Computed values

Crystal; Case; Method; Remark; Result
trigonal tellurium; tungsten interstitial; r2SCAN+rVV10; this charge state isn't settled; "distance from the W atom to its nearest neighbour, Te (charge +2) 2.53 Å; distance from the W atom to its nearest neighbour, Te (charge 0) 2.63 Å"
alpha-germanium monotelluride; tungsten substitutional on germanium; DD-RSH-CAM; -; "distance from the W atom to its nearest neighbour, Te (charge +1) 2.80 Å; displacement of the W atom from the lattice site (charge +1) 0.28 Å; distance from the W atom to its nearest neighbour, Te (charge 0) 2.82 Å; displacement of the W atom from the lattice site (charge 0) 0.25 Å"